## LaNiBN [P4/nmm]
WC results
DOS near EF (about ±0.4 eV): 0.404 states/eV per atom

## Zr2CN [R-3m], Hf substituting for Zr, 25% Hf
PBE results
DOS near EF (about ±0.4 eV): 0.248 states/eV per atom

## ZrC [Immm]
LDA results
DOS near EF (about ±0.4 eV): 0.164 states/eV per atom

## TaMoSe4 [P-6m2], neutral vacancy on the Se sublattice (next to 3 Mo), 24-atom cell
r2SCAN+rVV10 results
DOS near EF (about ±0.4 eV): 0.446 states/eV per atom

## TaMoS4 [P-6m2], W-for-Mo substitution, under +1% of biaxial strain in the (0001) plane, 1 in 4
PBE results
DOS near EF (about ±0.4 eV): 0.332 states/eV per atom

## MAX-phase Ti2AlN, neutral Al on the Ti site, 32-atom cell
PBE results
DOS near EF (about ±0.4 eV): 0.432 states/eV per atom

## Ti2AlC MAX phase
r2SCAN results
DOS near EF (about ±0.4 eV): 0.364 states/eV per atom

## PtInAl [I-4m2], Ag substituting for Pt, under +3.6% of biaxial strain in the (001) plane, 25% Ag
PBE results
DOS near EF (about ±0.4 eV): 0.372 states/eV per atom

## LiGaTe2 [R3m]
PBEsol results
DOS near EF (about ±0.4 eV): 0.102 states/eV per atom

## hexagonal NiTe, under +0.5% of biaxial strain in the (0001) plane
PBEsol results
DOS near EF (about ±0.4 eV): 0.621 states/eV per atom

## MoRu3 [P63/mmc]
r2SCAN+D3(BJ)-ATM results
DOS near EF (about ±0.4 eV): 0.939 states/eV per atom

## Zr4CN3 [Pm-3m], Pb-for-Zr substitution (next to 2 C and 4 N), 6.25% Pb
optB88-vdW results
DOS near EF (about ±0.4 eV): 0.308 states/eV per atom

## TlAuP2 [R3m], neutral vacancy on the Au sublattice, 28-atom cell
optB88-vdW results
DOS near EF (about ±0.4 eV): 0.453 states/eV per atom

## RuO2 [P42/mnm]
PBEsol results
DOS near EF (about ±0.4 eV): 0.685 states/eV per atom

## Mo3Si [Fm-3m], In-for-Si substitution, 1 in 8
PBE results
DOS near EF (about ±0.4 eV): 0.780 states/eV per atom

## Ti2CN [R-3m]
PBEsol results
DOS near EF (about ±0.4 eV): 0.320 states/eV per atom

## hexagonal diamond Sn [P63/mmc]
LAK results
DOS near EF (about ±0.4 eV): 0.063 states/eV per atom

## ordered In0.5Ga0.5As0.5Sb0.5 [R3m], Te-for-As substitution (next to 1 Ga and 3 In), 25% Te
PBE results
DOS near EF (about ±0.4 eV): 0.223 states/eV per atom

## ordered Ta0.5Nb0.5Ru [P4/mmm], Hf-for-Ta substitution, 1 in 8
PBE results
DOS near EF (about ±0.4 eV): 0.849 states/eV per atom

## W2SnS6 [P3m1], As-for-S substitution (site 3 of 6), 1 in 24
PBE+D3(BJ) results
DOS near EF (about ±0.4 eV): 0.136 states/eV per atom

## NbWS4 [P-6m2]
PBE+rVV10L results
DOS near EF (about ±0.4 eV): 0.362 states/eV per atom

## TaZrSe4 [C2/c], Al substituting for Zr, 25% Al
rev-vdW-DF2 results
DOS near EF (about ±0.4 eV): 0.374 states/eV per atom

## Ta2Nb4CN2 [C2]
PBE results
DOS near EF (about ±0.4 eV): 0.366 states/eV per atom
Ta6CN2–Nb6CN2 mixing energy (P-31m endmembers as reference): -3.983 meV atom⁻¹

## NbTi3Si2Ge2 [Pmmm]
PBE results
DOS near EF (about ±0.4 eV): 0.597 states/eV per atom